Computed values

Calculations on a Re atom occupying a Nb lattice site in cubic BaNbO₃ (1 in every 8 substituted) with r2SCAN (remark: doubtful) yield a substitution energy of 3.8 eV.